We ran r2SCAN with half a core hole on the mean spectrum of 8 random O atoms in amorphous In-Ga oxide (In:Ga = 2:1) (defect-free, quenched sample 8, 1 eV broadening, energy scale calibrated to ZnO's measured peak) (remark: not checked against measurements; a learned potential made the glass) and found that its σ_peak (O K-edge absorption, 1st of 2 peaks) is 0.95 Mb and its σ_abs at O K-edge peak 2 of 2 is 0.94 Mb. We ran LAK with a full core hole on r2SCAN geometries on an O atom (neighbours Ga at 1.80 Å (which has 4 O), In at 2.02 Å (6 O), In at 2.22 Å (7 O)) in a-InGaO (In:Ga = 1:2) (defect-free, quenched sample 7, 1 eV broadening, energy scale calibrated to ZnO's measured peak) (remark: not checked against measurements; a learned potential made the glass) and found that its σ_peak (O K-edge absorption, 1st of 3 peaks) is 0.89 Mb, its σ_abs at O K-edge peak 2 of 3 is 0.75 Mb and its σ_peak (O K-edge XAS, peak 3 of 3) is 0.63 Mb. We ran r2SCAN with a full core hole on an O atom (neighbours Ga at 1.86 Å (which has 5 O), Ga at 2.05 Å (5 O), In at 2.13 Å (5 O); 1.92 Å from the defect) at an O vacancy (charge +2; the missing O was bonded to 3 Ga; nearest metals Ga at 1.8 Å, Ga at 2.1 Å, Ga at 2.3 Å, In at 2.8 Å and Ga at 3.3 Å) in amorphous phase of In-Ga-Zn-O with 1:4:1 cation stoichiometry (1 eV broadening, energy scale calibrated to ZnO's measured peak) (remark: not checked against measurements; a learned potential made the glass; includes a lasting rearrangement of the glass) and found that its σ_peak (O K-edge absorption, 1st of 3 peaks) is 1.05 Mb, its σ_abs at O K-edge peak 2 of 3 is 0.66 Mb and its σ_peak (O K-edge XAS, peak 3 of 3) is 0.43 Mb. When an O atom (neighbours Ga at 1.86 Å (which has 4 O), Ga at 1.91 Å (4 O), Ga at 2.03 Å (4 O); 1.69 Å from the defect) at an O vacancy (charge +2; the missing O was bonded to 3 Ga; nearest metals Ga at 2.2 Å, Ga at 2.3 Å, Ga at 2.3 Å, Ga at 3.4 Å and In at 3.4 Å) in amorphous In-Ga oxide (In:Ga = 1:5) (1 eV broadening, energy scale calibrated to ZnO's measured peak) is calculated with r2SCAN with a full core hole (remark: not checked against measurements; a learned potential made the glass), the σ_peak (O K-edge absorption, 1st of 2 peaks) is 1.41 Mb and the σ_abs at O K-edge peak 2 of 2 is 0.45 Mb. We ran r2SCAN with half a core hole on an O atom (of a hydroxyl; neighbours Ga at 1.88 Å (which has 4 O), In at 2.23 Å (6 O); H at 0.992 Å; 0.99 Å from the defect) at interstitial H (charge +1; as a hydroxyl; nearest metals Ga at 2.5 Å, Ga at 2.5 Å, In at 2.8 Å, In at 2.8 Å and Ga at 3.2 Å) in amorphous InGaZnO4 (a-InGaZnO4) (1 eV broadening, energy scale calibrated to ZnO's measured peak) (remark: not checked against measurements; a learned potential made the glass; includes a lasting rearrangement of the glass) and found that its σ_peak (O K-edge absorption, 1st of 3 peaks) is 0.64 Mb, its σ_abs at O K-edge peak 2 of 3 is 1.51 Mb and its σ_peak (O K-edge XAS, peak 3 of 3) is 0.57 Mb. When an O atom (of a hydroxyl; neighbours Zn at 2.00 Å (which has 4 O), Zn at 2.04 Å (4 O), In at 2.46 Å (6 O); H at 0.995 Å; 1.0 Å from the defect) at interstitial H (charge +1; as a hydroxyl; nearest metals Zn at 2.5 Å, Zn at 2.5 Å, Zn at 2.6 Å, In at 2.7 Å and In at 3.2 Å) in amorphous phase of In-Ga-Zn-O with 2:1:3 cation stoichiometry (1 eV broadening, energy scale calibrated to ZnO's measured peak) is calculated with LAK with a full core hole on r2SCAN geometries (remark: not checked against measurements; a learned potential made the glass; includes a lasting rearrangement of the glass), the σ_peak (O K-edge absorption, 1st of 2 peaks) is 1.07 Mb and the σ_abs at O K-edge peak 2 of 2 is 1.28 Mb. We ran LAK with a full core hole on r2SCAN geometries on an O atom (neighbours Ga at 1.90 Å (which has 4 O), Ga at 1.90 Å (4 O), Ga at 2.01 Å (5 O), Zn at 2.22 Å (5 O); 2.72 Å from the defect) at an O vacancy (charge +2; the missing O was bonded to 2 Ga and 1 Zn; nearest metals Zn at 2.4 Å, Ga at 2.5 Å, Ga at 2.8 Å, Ga at 2.9 Å and Zn at 3.3 Å) in a-GaZnO (Ga:Zn = 2:1) (1 eV broadening, energy scale calibrated to ZnO's measured peak) (remark: not checked against measurements; a learned potential made the glass) and found that its σ_peak (O K-edge absorption, 1st of 4 peaks) is 1.07 Mb, its σ_abs at O K-edge peak 2 of 4 is 0.90 Mb, its σ_peak (O K-edge XAS, peak 3 of 4) is 0.88 Mb and its absolute height of the 4th of 4 oxygen K-edge XAS peaks is 0.52 Mb. We ran LAK with a full core hole on r2SCAN geometries on an O atom (neighbours Ga at 1.83 Å (which has 4 O), In at 2.07 Å (5 O), In at 2.17 Å (6 O)) in amorphous phase of In-Ga-Zn-O with 3:2:1 cation stoichiometry (defect-free, quenched sample 1, 1 eV broadening, energy scale calibrated to ZnO's measured peak) (remark: not checked against measurements; a learned potential made the glass) and found that its σ_peak (O K-edge absorption, 1st of 4 peaks) is 1.04 Mb, its σ_abs at O K-edge peak 2 of 4 is 0.70 Mb, its σ_peak (O K-edge XAS, peak 3 of 4) is 0.47 Mb and its absolute height of the 4th of 4 oxygen K-edge XAS peaks is 0.40 Mb.